formula & space group & case & theory & remark & Sc-rich equilibrium activation enthalpy of diffusion via V_Sc, with its most stable site as the zero of energy [eV] & equilibrium activation energy Q for diffusion via Al vacancies in the Sc-rich limit, measured from its lowest-energy site [eV] & equilibrium activation energy Q for diffusion via Sc vacancies in the Al-rich limit, measured from its lowest-energy site [eV] & Al-rich equilibrium activation enthalpy of diffusion via V_Al, with its most stable site as the zero of energy [eV] \\
\hline
ScAl & Pm$\bar{3}$m, #221 & Mg impurity, Δμ$_{i}$ ≤ 0 and vacancy E$_{f}$ ≥ 0 as the only bounds on the rich limits, no limits from other compounds & optB86b-vdW on r2SCAN geometries & the same calculation in r2SCAN missed its lab check; this route is in doubt & 3.89 & 3.12 & 1.70 & 4.73 \\